{"compound": "Al(CH3CH(CH2)CH3)(EtCp) adsorbed on Al-terminated NiAl(100)", "method": "r2SCAN+rVV10//rev-vdW-DF2", "remark": "the same calculation in rev-vdW-DF2 missed its lab check; an adsorbate's ring lies on the surface, and has nearly left its metal; some starts fell apart, so it may be short-lived", "formation energy E_f with respect to solid aluminum and gaseous CH₄ and H₂ [eV]": 8.31}
{"compound": "cubic Al₂Lu", "space_group": "Fd3̄m", "system": "added Lu atom, having replaced one Al by kick-out, that Al pushed off its site", "method": "r2SCAN + defect scattering theory", "remark": "not checked against measurements; less reliable, as a host atom has left its site", "Δρ0/c in the dilute limit [μΩ cm per at.%]": 51.7}
{"compound": "Mo₃Si(110) surface reaction MoOCl₃* → MoOCl₂* + Cl* (Si-terminated slab, 17.7 at./nm² of preadsorbed Si)", "system": "periodic surface cell of 1.35 square nanometres", "method": "optB88-vdW//rev-vdW-DF2", "remark": "the same calculation in rev-vdW-DF2 missed its lab check on clean surfaces' barriers; the surface itself rearranges; an adsorbed state may be short-lived; the layer rearranges into a higher form than its reference, and a lower one may exist; the search may have missed a lower arrangement of the layer; only an estimate, as no saddle converged", "activation energy from the adsorbed reactant [eV]": 0.03}
{"compound": "α-cristobalite SiO₂(101) slab with single (Q3) silanols at a coverage of 4.9 nm⁻²", "system": "C atom (in C12H21O5Ti; bonded to 3 C and Ti; C-C 1.38 to 1.52 Å, C-Ti 2.65 Å; one of 2 alike) of the adsorbed product of the step O-Ti(C5Me5)(OMe)2* + O3 → O-Ti(OMe)2(C5Me5O3)* (earlier: Ti(C5Me5)(OMe)3 binds at O-H and loses OMe as MeOH), surface concentration Γ = 0.61 nm⁻²", "method": "HSE06 ΔSCF on r2SCAN+rVV10 geometries", "remark": "its lab check passed, but had no case like this; the product may have lower forms", "C 1s binding energy (referenced to the vacuum level of the adsorbate-free surface, calibrated to one measured line) [eV]": 290.12}
{"compound": "α-Al₂O₃(0001) bearing 5.1 terminal OH and 5.1 bridging OH per nm² (hydroxylated)", "system": "reaction O-H* + GaMe3 → O-GaMe2* + CH4 (first ligand exchange), computational cell spanning 1.37 nm^2", "method": "HSE06-D3(BJ)//r2SCAN+rVV10", "remark": "r2SCAN+rVV10 missed its lab check on barriers; includes a rearrangement after desorption", "overall barrier for reaction and desorption, taken as the largest uphill energy difference from any earlier to any later state [eV]": 0.80}
{"compound": "perovskite (CaTiO₃)_8 containing 4 Ca-site Sr and 4 Ti-site Hf", "system": "disorder modeled by one quasirandom supercell at zero stress", "method": "DFT-PBEsol", "remark": "not checked against measurements; the perovskite cell's tilts and polarity may come from its cation order", "relative energy ΔE referenced to 0.5 perovskite CaTiO₃ and 0.5 perovskite SrHfO₃ [meV per formula unit]": 112.6}
{"compound": "amorphous indium gallium zinc oxide (In:Ga:Zn = 2:1:1 in atomic ratio) with interstitial hydrogen", "system": "realization no. 7 of the 171-atom cell, electron chemical potential at the CBM, atomic reference ½H₂", "method": "HISS", "remark": "a learned potential made the glass; the activation energy is too high, to judge by measurements", "formation plus migration energy for long-range diffusion, from the lowest-energy site, charge state +1 [eV]": 0.33}
{"compound": "NbAl3", "space_group": "I4/mmm", "system": "D022 structure, in shear on (110) along [1-10], other stresses relaxed", "method": "DFT-r2SCAN", "remark": "past the first instability in r2SCAN", "smallest niobium–aluminum separation at maximum stress between atoms that were neighbours at zero strain [angstrom]": 2.7, "d_max(Nb–Al) at peak stress over pairs that are neighbors at zero strain [angstrom]": 3.05, "smallest aluminum–aluminum separation at maximum stress between atoms that were neighbours at zero strain [angstrom]": 2.7, "max. Al-Al interatomic distance at max. stress (zero-strain neighbor list) [angstrom]": 3.02}
{"compound": "CH₄* on Al-terminated Al₃Ti(110) precovered by CH₃* at 8.6 nm⁻²", "system": "periodic surface cell of 1.4 square nanometres", "method": "rev-vdW-DF2", "remark": "the surface itself rearranges; the layer rearranges into a lower form than its reference; an adsorbed state may be short-lived; the layer has a lower arrangement that the search missed; the layer is metastable", "adsorbate C–H bond length [angstrom]": 1.10}
{"compound": "tetragonal SrTiO3", "space_group": "I4/mcm", "system": "Ru on Ti's site, charge 0, spin 1, about C1 symmetry, nucleus: O with 1 Ru at 1.90 Å, 1 Ti at 2.07 Å and 3 Sr at 2.65 to 2.77 Å, 1.9 Å from the atom with the most spin", "method": "DFT-HSE06", "remark": "some of the distortion may be the host's own", "principal component of A(¹⁷O) with the smallest absolute value [MHz]": 9.83, "oxygen-17 hyperfine interaction tensor eigenvalue with the middle absolute value [MHz]": -14.2, "¹⁷O A-tensor eigenvalue of largest magnitude [MHz]": -15.3, "core contribution to the ¹⁷O Fermi contact term [MHz]": 12.8}
{"compound": "AlN", "system": "yttrium–vacancy complex (Y_Al–V_N), charge -2, spin 1/2, about Cs symmetry, nucleus: N with 4 Al at 1.86 to 1.99 Å, 3.53 Å from the atom with the most spin, mean of 2 alike", "method": "PBEsol on HSE06 geometries", "remark": "the sign means little, as η is near 1", "¹⁴N quadrupole coupling constant e²qQ/h [MHz]": -0.27}
{"compound": "amorphous Si2N2O with 1.7 NH2, 3.4 OH and 3.4 NH per nm², after adsorbing 5.1 HCl per nm²", "system": "reaction HCl(g) → HCl(surface, split or whole), 1.18 nm² cell", "method": "HSE06//r2SCAN+rVV10", "remark": "not checked against measurements; a rebuilt layer, which a real surface needn't reach; its edge-sharing tetrahedra may be unusually reactive; one patch of a glass that a learned potential made; the starting surface has a lower form", "average reaction energy from zero to this coverage [eV]": -1.01, "average ΔE of reaction over the coverage range from 3.4 per nm² to the present coverage [eV]": -0.76}
{"compound": "beta-Ga₂O₃", "system": "calcium–iron complex (Ca_Ga–Fe_Ga), charge +1, spin 3/2, on the Ga site with 6 O at a mean 2.00 Å and the Ga site with 6 O at a mean 2.00 Å, about C1 symmetry, nucleus: Fe with 6 O at 1.74 to 1.96 Å, part of the defect and with the most spin", "method": "r2SCAN on HSE06 geometries", "remark": "transition-metal guests' couplings missed their lab check; the ground state is unsure; the orbital term is left out, and may be large", "A_iso(⁵⁷Fe) [MHz]": -12.2, "anisotropic ⁵⁷Fe hyperfine coupling constant b (A∥ = a + 2b) [MHz]": -0.56}
{"compound": "α-quartz GeO₂", "system": "interstitial hydrogen, overall spin moment 1 μB when the defect charge is 0, 0 μB when it is -1", "method": "HISS + one-dimensional multiphonon theory with HSE06 coupling", "remark": "one charge is never the lowest (negative U); one vibration describes it poorly; other routes probably dominate; depends on where the coupling is taken; such values missed their lab check badly, and real capture can be far faster", "hole-capture cross section of the -1 charge state at 300 K, direct multiphonon process [cm²]": 1.7e-22}
{"compound": "fluorinated anatase TiO2(001), with 4.7 terminal F per nm²", "system": "recoil ejection of Ti from the surface, 1.28 nm² slab at 0 K, Ti launched along the outward normal from 1.67 Å below the top atom, 5 bonds to substrate O", "method": "r2SCAN molecular dynamics", "remark": "not checked against measurements; the free atom's calculated spin isn't the real one's", "recoil threshold Eth, Ti removed as TiO₂ [eV]": 15.7}
{"compound": "additional F atom in a-W₃₆Si₁₄N₅₀", "system": "single cell, most stable site, neighbours W 2.10, W 2.17, N 2.45 Å, no ZPE", "method": "DFT-r2SCAN", "remark": "not checked against measurements; a cell of the glass isn't fully settled; a learned potential made the glass", "dissolution energy per atom from gaseous F₂ at the most stable site [eV]": -3.99}
{"compound": "A-La₂O₃", "system": "germanium–germanium complex (Ge_La–Ge_La), charge +1, spin 1/2, about C1 symmetry, nucleus: Ge with 3 O at 1.80 to 1.87 Å, part of the defect and with the most spin", "method": "DFT-HSE06", "remark": "this charge is never the stable one", "⁷³Ge NQCC (eQV_zz/h) [MHz]": -27.5, "η": 0.26, "spin density integrated over the atom's Voronoi cell [electrons]": 0.494, "s-orbital spin population in the atom's PAW sphere [electrons]": 0.175, "p-orbital spin population in the atom's PAW sphere [electrons]": 0.158, "d contribution to the site's PAW-sphere spin magnetisation [electrons]": 0.006}
{"compound": "F-terminated Si₀.₅Ge₀.₅(100)-(2×1) surface with one F per dimer atom", "system": "etch step (*GeF)(*Si)2SiF + F(g) → (*Si)2SiF2 + *GeF• (F• breaking the Si-Ge dimer bond, from the Si side), before the step the site Si has bonds of 1.59 (to F), 2.35 and 2.36 (to Si) and 2.47 Å (to Ge), 1.22 nm² slab cell", "method": "r2SCAN+rVV10", "remark": "one random arrangement of the alloy", "zero-point contribution to the reaction energy, referenced to the separated reactants and taken to the product [eV]": 0.06}
{"compound": "a 5-atom Sb cluster on bare InP(110)", "system": "unreacted with the surface", "method": "DFT-PBEsol", "remark": "the same calculation in r2SCAN+rVV10 missed its lab check; the flat form isn't level", "E(heaped or upright) − E(flat-lying) [eV]": -0.05}
{"compound": "monoclinic HfO₂", "system": "carbon–lutetium complex (C_O–Lu_Hf), charge +2, spin 1/2, on the O site with 3 Hf at a mean 2.08 Å, about C1 symmetry, nucleus: Hf with 6 O at 2.06 to 2.22 Å and 1 C at 2.30 Å, 2.3 Å from the atom with the most spin", "method": "DFT-HSE06", "remark": "the isotropic part lacks core polarization", "A_iso(¹⁷⁷Hf) [MHz]": 39.0, "axial part (A∥ − A_iso)/2 of the ¹⁷⁷Hf hyperfine tensor [MHz]": 11.7}
{"compound": "luzonite Ga₃AlAs₄", "system": "molybdenum-on-gallium substitution, ordered phase of the alloy", "method": "DFT-HSE06", "ZPL (h⁺ capture at q = 0) [eV]": 0.85, "dFC (hole capture, initial charge state 0) [eV]": 0.09, "emission maximum assuming radiative hole capture by a center of charge 0 [eV]": 0.77, "FWHM at 300 K of the luminescence from hole capture by a centre of charge 0 [eV]": 0.16}
{"compound": "bond-breaking step HCHO* → HCO* + H* on chlorine-precovered rhodium (111), 6.0 Cl nm⁻²", "system": "periodic surface cell of 1.01 square nanometres", "method": "harmonic transition-state theory on rev-vdW-DF2", "remark": "this method missed its lab check on clean surfaces' barriers; any barrier to entering the layer is left out", "decadic logarithm of the reactive sticking coefficient at 300 °C in the absence of blocking by the layer": -0.2}
{"compound": "gamma-InSe", "space_group": "R3m", "system": "interstitial carbon, μi = μi(pure element) for every species", "method": "r2SCAN+rVV10 with HSE06 band edges", "remark": "a lower state may be missing; not checked against measurements", "favoured charge state with the Fermi energy at the middle of the band gap [e]": -1}
{"compound": "transition state of the gas-phase ligand exchange TaH3Cp2 + AlCl3 → TaH2Cp2Cl + AlHCl2", "system": "singlet-state reaction", "method": "ωB97X-D3(BJ)", "interatomic distance R(Ta-H) of the cleaving bond [angstrom]": 2.35, "Ta-H Mayer bond order (breaking bond)": 0.32, "interatomic distance R(Al-Cl) of the cleaving bond [angstrom]": 2.15, "Al-Cl Mayer bond order (breaking bond)": 0.93, "interatomic distance R(Ta-Cl) of the incipient bond [angstrom]": 3.24, "Mayer bond order of the developing tantalum–chlorine bond": 0.27}